Within HSE06, a Ga atom occupying a Hf lattice site (GaHf) in HfZrO4 (P-1) (ordered phase of the alloy) (remark: this charge state isn't settled) is found to have a distance from the Ga atom to its nearest neighbour, O (charge +1) of 1.90 Å, a displacement of the Ga atom from the lattice site (charge +1) of 0.17 Å, a distance from the Ga atom to its nearest neighbour, O (charge -1) of 1.93 Å, a displacement of the Ga atom from the lattice site (charge -1) of 0.17 Å, a distance from the Ga atom to its nearest neighbour, O (charge -3) of 2.08 Å and a displacement of the Ga atom from the lattice site (charge -3) of 0.17 Å.